DFT (r2SCAN) predicts that CdGeAs2 (Aem2) (+1.6% biaxial strain in the (100) plane) has an E$_{strain}$ of 4.380 meV atom⁻¹ and a mean in-plane stress (negative in compression) of 1.741 GPa. MACE-MPA-0 (machine-learned potential) predicts that LiNiLa$_{2}$Sb$_{4}$ (P$\bar{4}$m2) (under biaxial strain of +2% in the (100) plane, other dimensions fixed) has an E$_{strain}$ of 8.319 meV atom⁻¹ and a mean in-plane stress (negative in compression) of 2.521 GPa. MACE-MPA-0 (machine-learned potential) predicts that V$_{4}$TiSi$_{3}$ (I4/mcm) (+2.4% (001) biaxial strain) has an E$_{strain}$ of 17.96 meV atom⁻¹ and a mean in-plane stress (negative in compression) of 8.634 GPa. DFT-PBEsol gives ordered Ba$_{0.5}$Sr$_{0.5}$HfO$_{3}$ (Cmmm) (+0.75% [100] uniaxial strain) an E$_{strain}$ of 0.603 meV atom⁻¹ and a uniaxial stress (tension positive) of 2.034 GPa. MACE-MPA-0 (machine-learned potential) predicts that Ti3MoAl8 (Amm2) (+1.5% uniaxial strain along [100]) has an E$_{strain}$ of 1.031 meV atom⁻¹ and a uniaxial stress (tension positive) of 1.436 GPa. PET-OMAD-S (machine-learned potential) predicts that NiPdSi$_{2}$ (P2$_{1}$/m) (-1% (001) biaxial strain) has an E$_{strain}$ of 1.812 meV atom⁻¹ and a mean in-plane stress (negative in compression) of -2.189 GPa. Stillinger-Weber (force field) predicts that Hg$_{2}$Cd$_{4}$SSe$_{5}$ (P3m1) (+0.5% [0001] uniaxial strain) has an E$_{strain}$ of 0.183 meV atom⁻¹ and a uniaxial stress (tension positive) of 0.406 GPa. DFT-PBE predicts that ordered W$_{0.5}$Mo$_{0.5}$O$_{3}$ (P2$_{1}$) (+3% [010] uniaxial strain) has an E$_{strain}$ of 2.741 meV atom⁻¹ and a uniaxial stress (tension positive) of 2.127 GPa. PET-OMat-S+D3(BJ) (machine-learned potential) gives AlGa$_{2}$N$_{3}$ (P3m1) (+1.5% (0001) biaxial strain) an E$_{strain}$ of 6.608 meV atom⁻¹ and a mean in-plane stress (negative in compression) of 6.152 GPa. DFT-PBE predicts that a two-dimensional (2D) nanosheet of CrWO$_{6}$ (+1% in-plane biaxial strain) has an E$_{strain}$ of 0.635 meV atom⁻¹ and an avg. in-plane σ$_{2D}$ (tension > 0) of 0.945 N/m. DFT-PBE predicts that zinc-blende gallium arsenide (F$\bar{4}$3m) (+1% (110) biaxial strain) has an E$_{strain}$ of 1.946 meV atom⁻¹ and a mean in-plane stress (negative in compression) of 1.284 GPa. PET-OMAD-S (machine-learned potential) gives CoIrSi$_{2}$ (P2$_{1}$) (-1.2% [001] uniaxial strain) an E$_{strain}$ of 0.998 meV atom⁻¹ and a uniaxial stress (tension positive) of -2.199 GPa. SevenNet-0 (machine-learned potential) gives PtMgO$_{2}$ (R$\bar{3}$m) (uniaxially strained by +3% along [11$\bar{2}$0], zero transverse strain) an E$_{strain}$ of 2.903 meV atom⁻¹ and a uniaxial stress (tension positive) of 2.537 GPa. LCBOP (force field) predicts that lonsdaleite (carbon) (P6$_{3}$/mmc) (under biaxial strain of +1.6% in the (0001) plane, other dimensions fixed) has an E$_{strain}$ of 10.88 meV atom⁻¹ and a mean in-plane stress (negative in compression) of 18.59 GPa. MACE-MPA-0+D3(BJ) (machine-learned potential) gives AlGa$_{5}$As$_{6}$ (Cm) (-1.5% (001) biaxial strain) an E$_{strain}$ of 5.244 meV atom⁻¹ and a mean in-plane stress (negative in compression) of -2.503 GPa. DFT-PBE predicts that InSc$_{2}$N$_{3}$ (I4/mmm) (-0.75% [001] uniaxial strain) has an E$_{strain}$ of 0.542 meV atom⁻¹ and a uniaxial stress (tension positive) of -1.877 GPa. PET-OMAD-S (machine-learned potential) predicts that Hf4AlN3 (P63/mmc) (+0.5% biaxial strain in the (0001) plane) has an E$_{strain}$ of 0.685 meV atom⁻¹ and a mean in-plane stress (negative in compression) of 1.621 GPa. GFN1-xTB (tight binding) gives Ga3AlO6 (Cm) (-1.5% biaxial strain in the (001) plane) an E$_{strain}$ of 4.066 meV atom⁻¹ and a mean in-plane stress (negative in compression) of -4.002 GPa. PET-OMat-S (machine-learned potential) gives PtRu$_{3}$ (Pmm2) (-0.8% [010] uniaxial strain) an E$_{strain}$ of 1.231 meV atom⁻¹ and a uniaxial stress (tension positive) of -3.409 GPa. MACE-MPA-0 (machine-learned potential) gives Sn2Si5Ge (P3m1) (+0.5% uniaxial strain along [11-20]) an E$_{strain}$ of 0.161 meV atom⁻¹ and a uniaxial stress (tension positive) of 0.429 GPa. CHGNet 0.3.0 (machine-learned potential) gives ordered Ba$_{0.5}$Sr$_{0.5}$TiO$_{3}$ (Fm$\bar{3}$m) (uniaxially strained by +3% along [111], zero transverse strain) an E$_{strain}$ of 9.247 meV atom⁻¹ and a uniaxial stress (tension positive) of 7.594 GPa. DFT-PBE gives InAg (P$\bar{6}$m2) (+3% (0001) biaxial strain) (remark: doubtful) an E$_{strain}$ of 7.682 meV atom⁻¹. PET-OMat-S (machine-learned potential) predicts that PbPdCo2O4 (P2/m) (-0.75% uniaxial strain along [010]) has an E$_{strain}$ of 0.525 meV atom⁻¹ and a uniaxial stress (tension positive) of -1.847 GPa. PET-MAD-S 1.6 (machine-learned potential) predicts that B1 cesium fluoride (+4.5% (001) biaxial strain) has an E$_{strain}$ of 15.74 meV atom⁻¹ and a mean in-plane stress (negative in compression) of 1.800 GPa.